Calculated properties

Y3AgZn3Si2 (P-62m) | r²SCAN | mean density of states in a window of roughly ±0.2 eV centred on EF: 0.240 states/eV per atom
HfPtZn2 (Fm-3m) | HISS | mean density of states in a window of roughly ±0.2 eV centred on EF: 0.246 states/eV per atom | mean Fermi speed: 5.493 10⁵ m/s
AuB (P-3m1) | r²SCAN | mean density of states in a window of roughly ±0.2 eV centred on EF: 0.340 states/eV per atom | mean Fermi speed: 8.639 10⁵ m/s | Drude plasma energy ħω_p averaged over directions: 8.178 eV | basal-plane Drude plasma energy ħω_p: 8.462 eV | intraband plasma frequency ωp (E ∥ c): 7.576 eV | direction-averaged ρλ: 7.701 10⁻¹⁶ Ω m²
HfTaNbCu (F-43m), on the lattice of HfTaNbIr | GGA-PBEsol | mean density of states in a window of roughly ±0.2 eV centred on EF: 0.812 states/eV per atom | mean Fermi speed: 3.665 10⁵ m/s | Drude plasma energy ħω_p averaged over directions: 4.842 eV | direction-averaged ρλ: 9.308 10⁻¹⁶ Ω m²
Ba2Al4Si3Ge (P-4m2) | GGA-PBEsol | mean density of states in a window of roughly ±0.2 eV centred on EF: 0.360 states/eV per atom
RuZn2 (P4/mmm) | HSE (remark: doubtful) | mean density of states in a window of roughly ±0.2 eV centred on EF: 0.306 states/eV per atom | mean Fermi speed: 5.493 10⁵ m/s
V2S3Te (P3m1) | OFR2 | mean density of states in a window of roughly ±0.2 eV centred on EF: 0.570 states/eV per atom | spin polarization near the Fermi level: 78.58 % | largest local spin magnetic moment μ_spin: 1.249 μ_B
CoCuAl (I4mm), uniaxially strained by -1.2% along [110] | HSE | mean density of states in a window of roughly ±0.2 eV centred on EF: 0.285 states/eV per atom | mean Fermi speed: 7.009 10⁵ m/s
MoNb2N3 (Cm) | AM05 | mean density of states in a window of roughly ±0.2 eV centred on EF: 0.351 states/eV per atom
LaPdNiZn (R3m) | vdW-DF3-opt1 | mean density of states in a window of roughly ±0.2 eV centred on EF: 0.486 states/eV per atom | mean Fermi speed: 4.503 10⁵ m/s
V3S5Se (Cm) | r²SCAN | mean density of states in a window of roughly ±0.2 eV centred on EF: 0.497 states/eV per atom
ZrTi2CuO (I4/mcm) | HSE | mean density of states in a window of roughly ±0.2 eV centred on EF: 0.589 states/eV per atom
Ta7Al (Cmmm), cell parameters taken from V7Al | BLYP | mean density of states in a window of roughly ±0.2 eV centred on EF: 0.657 states/eV per atom
fluorite-type PtAl2, uniaxially strained by +1.2% along [111] | MS1 | mean density of states in a window of roughly ±0.2 eV centred on EF: 0.386 states/eV per atom | mean Fermi speed: 10.13 10⁵ m/s | energy difference ΔE with respect to the unstrained lattice: 1.164 meV per atom | applied uniaxial stress (σ > 0 for tension): 1.757 GPa
NbRu2RhAl2 (P4mm) | HSE | mean density of states in a window of roughly ±0.2 eV centred on EF: 0.344 states/eV per atom
CaZr2Pt3 (P4/mmm) | AM05 | mean density of states in a window of roughly ±0.2 eV centred on EF: 0.741 states/eV per atom
Sc4PTe4 (C2/m) | DFT-LDA | mean density of states in a window of roughly ±0.2 eV centred on EF: 0.373 states/eV per atom
ScZrRuFe (F-43m), (001) plane strained biaxially by -1.5% | HSE | mean density of states in a window of roughly ±0.2 eV centred on EF: 0.374 states/eV per atom | mean Fermi speed: 7.336 10⁵ m/s | energy difference ΔE with respect to the unstrained lattice: 8.224 meV per atom | average in-plane normal stress (+ tensile, − compressive): -5.675 GPa
NbPb2CGe2 (I-4m2) | HSE | mean density of states in a window of roughly ±0.2 eV centred on EF: 0.403 states/eV per atom
Ti2ZnN MAX phase, (0001) plane strained biaxially by -1% | TM | mean density of states in a window of roughly ±0.2 eV centred on EF: 0.576 states/eV per atom | energy difference ΔE with respect to the unstrained lattice: 2.861 meV per atom | average in-plane normal stress (+ tensile, − compressive): -2.978 GPa
FeRh3Al2 (P4/mmm), uniaxially strained by -1.5% along [100] | HISS | mean density of states in a window of roughly ±0.2 eV centred on EF: 0.163 states/eV per atom | spin polarization near the Fermi level: -30.17 % | largest local spin magnetic moment μ_spin: 3.601 μ_B | energy difference ΔE with respect to the unstrained lattice: -8.769 meV per atom | applied uniaxial stress (σ > 0 for tension): -1.603 GPa
Ti3Mo2Al (P4/mmm) | TPSS | mean density of states in a window of roughly ±0.2 eV centred on EF: 1.015 states/eV per atom
Al3Cu2 (I4/mmm), at 4 GPa | HSE | mean density of states in a window of roughly ±0.2 eV centred on EF: 0.264 states/eV per atom
Mo3N (P-6m2) | HISS | mean density of states in a window of roughly ±0.2 eV centred on EF: 0.580 states/eV per atom | mean Fermi speed: 4.052 10⁵ m/s